Relaxed structures from a DFT study of GaMe3 adsorbed on Ge(100)-(2×1), with one SH and one H on each dimer, and every SH on the same side of the row

They can include metastable forms and reference structures, such as a clean host or a free molecule. Learned potentials proposed many of the starting structures, and made any amorphous part.

A slab (C3GaGe56H33S4), relaxed in r2SCAN+rVV10 with the first 32 atoms held:
97
Lattice="11.3135 0 0 0 11.3135 0 0 0 33" pbc="T T F"
H 3.677 0.849 5.008
H 9.332 0.846 5.002
H 4.809 1.98 5.006
H 10.468 1.982 5.001
H 0.847 3.673 5.001
H 6.505 3.678 5.008
H 1.982 4.81 5.002
H 7.637 4.81 5.006
H 3.675 6.502 5
H 9.333 6.506 5.008
H 4.812 7.638 5.001
H 10.465 7.64 5.005
H 0.85 9.334 5.009
H 6.503 9.33 5.001
H 1.98 10.467 5.006
H 7.641 10.466 5
Ge 2.828 0 5.938
Ge 8.485 0 5.938
Ge 0 2.828 5.938
Ge 5.657 2.828 5.938
Ge 2.828 5.657 5.938
Ge 8.485 5.657 5.938
Ge 0 8.485 5.938
Ge 5.657 8.485 5.938
Ge 1.414 1.414 7.353
Ge 7.071 1.414 7.353
Ge 4.243 4.243 7.353
Ge 9.899 4.243 7.353
Ge 1.414 7.071 7.353
Ge 7.071 7.071 7.353
Ge 4.243 9.899 7.353
Ge 9.899 9.899 7.353
Ge 11.29 0.023 8.762
Ge 8.509 2.807 8.756
Ge 2.805 2.851 8.76
Ge 0.019 5.636 8.758
Ge 5.636 5.679 8.762
Ge 2.85 8.465 8.757
Ge 8.463 8.506 8.762
Ge 5.678 11.289 8.756
Ge 4.241 1.409 10.081
Ge 7.078 4.242 10.085
Ge 9.901 7.072 10.09
Ge 1.416 9.9 10.085
Ge 9.897 1.419 10.256
Ge 1.41 4.245 10.253
Ge 4.242 7.075 10.252
Ge 7.067 9.897 10.254
Ge 5.668 2.813 11.438
Ge 8.495 5.65 11.457
Ge 0.01 8.482 11.451
Ge 2.833 11.309 11.453
Ge 8.476 0.004 11.708
Ge 11.308 2.838 11.718
Ge 2.818 5.67 11.706
Ge 5.649 8.489 11.719
Ge 1.491 1.339 12.994
Ge 6.991 1.493 13.015
Ge 4.314 4.154 12.961
Ge 9.822 4.328 13.032
Ge 7.151 6.993 12.998
Ge 1.338 7.16 13.022
Ge 9.979 9.829 12.984
Ge 4.154 9.976 13.023
Ge 3.374 2.291 14.249
Ge 6.183 5.103 14.228
Ge 5.142 0.511 14.286
Ge 7.977 3.328 14.29
Ge 10.805 6.186 14.296
Ge 9.023 7.965 14.255
Ge 2.295 9.02 14.293
Ge 0.518 10.8 14.269
H 5.486 0.16 15.74
H 8.358 2.923 15.712
H 11.189 5.838 15.739
H 2.663 8.651 15.737
S 11.252 0.218 16.3
S 2.739 2.967 16.311
H 4.43 4.909 16.331
S 5.421 5.835 16.252
S 8.42 8.794 16.256
H 8.696 5.446 16.44
H 10.485 10.452 16.567
H 5.981 2.606 16.693
H 8.266 7.601 16.859
H 3.667 2.239 16.958
C 8.681 5.146 17.493
H 9.375 4.306 17.582
C 6.299 2.743 17.731
H 7.125 2.048 17.903
Ga 6.862 4.613 18.087
H 9.085 5.97 18.087
H 5.472 2.451 18.384
C 6.052 5.569 19.605
H 6.232 6.644 19.553
H 4.974 5.404 19.662
H 6.488 5.206 20.54

A slab (C3GaGe56H33S4), relaxed in r2SCAN+rVV10 with the first 32 atoms held:
97
Lattice="11.3135 0 0 0 11.3135 0 0 0 33" pbc="T T F"
H 3.677 0.849 5.008
H 9.332 0.846 5.002
H 4.809 1.98 5.006
H 10.468 1.982 5.001
H 0.847 3.673 5.001
H 6.505 3.678 5.008
H 1.982 4.81 5.002
H 7.637 4.81 5.006
H 3.675 6.502 5
H 9.333 6.506 5.008
H 4.812 7.638 5.001
H 10.465 7.64 5.005
H 0.85 9.334 5.009
H 6.503 9.33 5.001
H 1.98 10.467 5.006
H 7.641 10.466 5
Ge 2.828 0 5.938
Ge 8.485 0 5.938
Ge 0 2.828 5.938
Ge 5.657 2.828 5.938
Ge 2.828 5.657 5.938
Ge 8.485 5.657 5.938
Ge 0 8.485 5.938
Ge 5.657 8.485 5.938
Ge 1.414 1.414 7.353
Ge 7.071 1.414 7.353
Ge 4.243 4.243 7.353
Ge 9.899 4.243 7.353
Ge 1.414 7.071 7.353
Ge 7.071 7.071 7.353
Ge 4.243 9.899 7.353
Ge 9.899 9.899 7.353
Ge 11.29 0.023 8.761
Ge 8.507 2.806 8.756
Ge 2.808 2.851 8.761
Ge 0.025 5.634 8.756
Ge 5.635 5.678 8.762
Ge 2.849 8.464 8.756
Ge 8.463 8.508 8.761
Ge 5.676 11.295 8.757
Ge 4.242 1.414 10.09
Ge 7.072 4.236 10.086
Ge 9.906 7.072 10.08
Ge 1.415 9.899 10.085
Ge 9.896 1.418 10.256
Ge 1.417 4.246 10.255
Ge 4.239 7.072 10.252
Ge 7.067 9.904 10.252
Ge 8.502 5.646 11.438
Ge 0.01 8.477 11.45
Ge 5.665 2.818 11.458
Ge 2.834 11.304 11.452
Ge 8.471 0.01 11.713
Ge 0 2.834 11.711
Ge 2.826 5.666 11.718
Ge 5.643 8.497 11.707
Ge 1.493 1.335 12.989
Ge 6.985 1.492 13.035
Ge 4.321 4.162 12.996
Ge 9.825 4.323 13.014
Ge 7.16 7.002 12.961
Ge 1.344 7.162 13.024
Ge 9.977 9.829 12.979
Ge 4.157 9.981 13.025
Ge 6.212 5.131 14.223
Ge 9.035 7.943 14.234
Ge 5.126 0.516 14.302
Ge 3.347 2.3 14.266
Ge 7.989 3.337 14.29
Ge 10.811 6.171 14.283
Ge 2.295 9.024 14.295
Ge 0.511 10.8 14.265
H 5.485 0.121 15.74
H 8.396 2.954 15.711
H 11.155 5.837 15.74
H 2.662 8.657 15.739
S 2.503 2.902 16.249
S 5.464 5.901 16.242
S 11.181 0.195 16.287
H 6.362 6.913 16.318
S 8.407 8.603 16.314
H 5.89 2.622 16.434
H 10.287 10.508 16.447
H 8.698 5.334 16.642
H 3.672 3.323 16.764
H 8.965 7.551 16.94
C 6.148 2.657 17.497
H 6.972 1.951 17.637
C 8.578 5.021 17.684
H 9.274 4.192 17.843
H 5.291 2.284 18.062
Ga 6.711 4.471 18.078
H 8.89 5.845 18.332
H 4.727 5.128 19.598
C 5.804 5.304 19.614
H 5.976 6.381 19.655
H 6.193 4.875 20.542

A slab (C3GaGe56H33S4), relaxed in r2SCAN+rVV10 with the first 32 atoms held:
97
Lattice="11.3135 0 0 0 11.3135 0 0 0 33" pbc="T T F"
H 3.677 0.849 5.008
H 9.332 0.846 5.002
H 4.809 1.98 5.006
H 10.468 1.982 5.001
H 0.847 3.673 5.001
H 6.505 3.678 5.008
H 1.982 4.81 5.002
H 7.637 4.81 5.006
H 3.675 6.502 5
H 9.333 6.506 5.008
H 4.812 7.638 5.001
H 10.465 7.64 5.005
H 0.85 9.334 5.009
H 6.503 9.33 5.001
H 1.98 10.467 5.006
H 7.641 10.466 5
Ge 2.828 0 5.938
Ge 8.485 0 5.938
Ge 0 2.828 5.938
Ge 5.657 2.828 5.938
Ge 2.828 5.657 5.938
Ge 8.485 5.657 5.938
Ge 0 8.485 5.938
Ge 5.657 8.485 5.938
Ge 1.414 1.414 7.353
Ge 7.071 1.414 7.353
Ge 4.243 4.243 7.353
Ge 9.899 4.243 7.353
Ge 1.414 7.071 7.353
Ge 7.071 7.071 7.353
Ge 4.243 9.899 7.353
Ge 9.899 9.899 7.353
Ge 11.291 0.021 8.761
Ge 2.806 2.849 8.757
Ge 8.509 2.805 8.759
Ge 0.021 5.636 8.759
Ge 5.638 5.676 8.76
Ge 2.847 8.467 8.76
Ge 8.463 8.509 8.757
Ge 5.676 11.293 8.759
Ge 4.238 1.414 10.088
Ge 7.075 4.239 10.087
Ge 9.902 7.079 10.085
Ge 1.413 9.903 10.094
Ge 1.411 4.236 10.249
Ge 4.242 7.072 10.246
Ge 7.074 9.903 10.249
Ge 9.899 1.411 10.258
Ge 5.666 2.816 11.448
Ge 8.496 5.655 11.444
Ge 2.829 -0.001 11.463
Ge 0.003 8.485 11.462
Ge 8.477 0.005 11.719
Ge 11.311 2.826 11.717
Ge 2.824 5.657 11.695
Ge 5.654 8.493 11.7
Ge 1.496 1.345 13.024
Ge 6.983 1.483 13.025
Ge 4.312 4.162 12.976
Ge 9.828 4.325 13.007
Ge 7.152 7.005 12.982
Ge 1.337 7.133 13.004
Ge 9.965 9.82 13.016
Ge 4.178 9.984 13.009
Ge 7.966 3.354 14.244
Ge 6.205 5.111 14.212
Ge 2.327 8.983 14.249
Ge 5.129 0.519 14.298
Ge 3.369 2.31 14.271
Ge 10.806 6.165 14.282
Ge 9.028 7.931 14.26
Ge 0.554 10.755 14.258
H 5.48 0.139 15.739
H 8.295 3.065 15.705
H 11.167 5.815 15.731
H 2.671 8.636 15.707
H 8.099 0.552 16.017
H 4.984 6.515 16.235
S 2.699 2.955 16.301
H 10.727 3.269 16.271
S 8.49 8.599 16.33
S 5.844 5.494 16.412
H 3.81 3.691 16.525
S 0.252 11.234 16.464
H 8.025 7.388 16.698
H 10.971 10.056 16.748
C 8.039 0.784 17.084
H 7.274 1.556 17.206
C 10.462 3.198 17.329
H 9.701 3.96 17.524
H 7.697 11.199 17.6
Ga 9.771 1.409 17.808
H 0.037 3.451 17.91
C 10.406 0.555 19.469
H 10.22 10.793 19.476
H 0.154 0.728 19.651
H 9.852 0.985 20.309

A slab (C3GaGe56H33S4), relaxed in r2SCAN+rVV10 with the first 32 atoms held:
97
Lattice="11.3135 0 0 0 11.3135 0 0 0 33" pbc="T T F"
H 3.677 0.849 5.008
H 9.332 0.846 5.002
H 4.809 1.98 5.006
H 10.468 1.982 5.001
H 0.847 3.673 5.001
H 6.505 3.678 5.008
H 1.982 4.81 5.002
H 7.637 4.81 5.006
H 3.675 6.502 5
H 9.333 6.506 5.008
H 4.812 7.638 5.001
H 10.465 7.64 5.005
H 0.85 9.334 5.009
H 6.503 9.33 5.001
H 1.98 10.467 5.006
H 7.641 10.466 5
Ge 2.828 0 5.938
Ge 8.485 0 5.938
Ge 0 2.828 5.938
Ge 5.657 2.828 5.938
Ge 2.828 5.657 5.938
Ge 8.485 5.657 5.938
Ge 0 8.485 5.938
Ge 5.657 8.485 5.938
Ge 1.414 1.414 7.353
Ge 7.071 1.414 7.353
Ge 4.243 4.243 7.353
Ge 9.899 4.243 7.353
Ge 1.414 7.071 7.353
Ge 7.071 7.071 7.353
Ge 4.243 9.899 7.353
Ge 9.899 9.899 7.353
Ge 11.292 0.022 8.761
Ge 2.807 2.849 8.763
Ge 8.509 2.806 8.756
Ge 0.022 5.634 8.756
Ge 5.634 5.679 8.761
Ge 2.848 8.465 8.757
Ge 8.461 8.508 8.761
Ge 5.677 11.292 8.757
Ge 4.245 1.411 10.089
Ge 7.075 4.242 10.082
Ge 9.902 7.071 10.082
Ge 1.416 9.9 10.087
Ge 9.901 1.418 10.255
Ge 1.411 4.243 10.255
Ge 4.237 7.072 10.252
Ge 7.066 9.903 10.255
Ge 5.672 2.82 11.447
Ge 8.497 5.648 11.446
Ge 0.008 8.476 11.448
Ge 2.837 11.304 11.456
Ge 8.478 0.011 11.71
Ge 11.31 2.836 11.72
Ge 2.816 5.665 11.714
Ge 5.641 8.493 11.71
Ge 1.495 1.333 12.996
Ge 6.995 1.497 13.023
Ge 4.326 4.166 12.979
Ge 9.821 4.328 13.024
Ge 7.148 6.996 12.975
Ge 1.33 7.156 13.025
Ge 9.976 9.825 12.976
Ge 4.157 9.978 13.03
Ge 3.379 2.292 14.245
Ge 6.205 5.12 14.242
Ge 9.007 7.968 14.241
Ge 5.161 0.502 14.293
Ge 7.977 3.344 14.296
Ge 10.783 6.189 14.289
Ge 2.294 9.01 14.3
Ge 0.512 10.795 14.262
H 5.572 0.101 15.706
H 8.345 3.004 15.743
H 11.138 5.834 15.739
H 2.654 8.614 15.739
H 5.1 6.873 15.992
S 11.186 0.314 16.236
S 2.64 3.036 16.269
H 3.532 4.053 16.335
S 8.405 8.744 16.259
S 5.662 5.707 16.363
H 5.848 2.559 16.491
H 3.129 11.082 16.503
H 7.843 7.585 16.662
H 10.644 10.478 16.685
C 5.816 2.264 17.545
C 3.444 11.124 17.55
H 6.561 1.474 17.674
H 4.272 10.418 17.667
Ga 4.004 1.639 18.07
H 6.128 3.127 18.138
H 2.602 10.777 18.151
C 3.149 2.494 19.624
H 3.31 3.574 19.636
H 2.075 2.302 19.65
H 3.58 2.09 20.544

A slab (C3GaGe56H33S4), relaxed in r2SCAN+rVV10 with the first 32 atoms held:
97
Lattice="11.3135 0 0 0 11.3135 0 0 0 33" pbc="T T F"
H 3.677 0.849 5.008
H 9.332 0.846 5.002
H 4.809 1.98 5.006
H 10.468 1.982 5.001
H 0.847 3.673 5.001
H 6.505 3.678 5.008
H 1.982 4.81 5.002
H 7.637 4.81 5.006
H 3.675 6.502 5
H 9.333 6.506 5.008
H 4.812 7.638 5.001
H 10.465 7.64 5.005
H 0.85 9.334 5.009
H 6.503 9.33 5.001
H 1.98 10.467 5.006
H 7.641 10.466 5
Ge 2.828 0 5.938
Ge 8.485 0 5.938
Ge 0 2.828 5.938
Ge 5.657 2.828 5.938
Ge 2.828 5.657 5.938
Ge 8.485 5.657 5.938
Ge 0 8.485 5.938
Ge 5.657 8.485 5.938
Ge 1.414 1.414 7.353
Ge 7.071 1.414 7.353
Ge 4.243 4.243 7.353
Ge 9.899 4.243 7.353
Ge 1.414 7.071 7.353
Ge 7.071 7.071 7.353
Ge 4.243 9.899 7.353
Ge 9.899 9.899 7.353
Ge 11.291 0.022 8.762
Ge 8.505 2.809 8.755
Ge 2.806 2.85 8.762
Ge 0.023 5.634 8.755
Ge 5.635 5.68 8.763
Ge 2.852 8.463 8.756
Ge 8.462 8.507 8.762
Ge 5.676 11.291 8.756
Ge 4.246 1.412 10.086
Ge 7.074 4.244 10.087
Ge 9.9 7.064 10.082
Ge 1.42 9.898 10.084
Ge 9.895 1.419 10.249
Ge 1.413 4.248 10.255
Ge 4.239 7.076 10.257
Ge 7.061 9.9 10.254
Ge 5.666 2.821 11.446
Ge 0.013 8.469 11.44
Ge 8.491 5.654 11.454
Ge 2.838 11.305 11.454
Ge 8.47 0.011 11.702
Ge 11.302 2.84 11.708
Ge 2.83 5.66 11.717
Ge 5.652 8.486 11.724
Ge 1.493 1.346 12.976
Ge 6.993 1.501 13.019
Ge 4.35 4.18 12.986
Ge 9.814 4.32 13.021
Ge 7.136 6.973 13.001
Ge 1.328 7.144 13.027
Ge 9.96 9.806 12.953
Ge 4.163 9.985 13.037
Ge 3.356 2.325 14.238
Ge 9.017 7.942 14.244
Ge 0.462 10.828 14.23
Ge 5.133 0.541 14.289
Ge 7.953 3.361 14.283
Ge 6.186 5.127 14.304
Ge 10.788 6.17 14.292
Ge 2.269 9.032 14.28
H 5.51 0.184 15.735
H 8.332 2.978 15.722
H 11.137 5.821 15.744
H 2.681 8.599 15.721
H 4.859 6.388 16.04
S 10.934 0.406 16.119
C 5.66 5.653 16.114
S 2.783 3.172 16.238
H 9.947 10.802 16.23
S 8.367 8.524 16.322
H 6.512 6.101 16.625
H 2.281 2.03 16.746
H 5.3 4.785 16.665
H 2.763 11.136 16.678
H 9.564 8.238 16.89
C 2.983 10.845 17.708
Ga 2.556 8.953 17.948
H 0.009 9.725 17.902
H 4.034 11.053 17.908
H 3.374 6.528 18.035
H 4.756 7.644 18.135
S 0.388 8.455 18.134
H 2.362 0.139 18.369
C 3.724 7.476 18.443
H 3.703 7.397 19.533
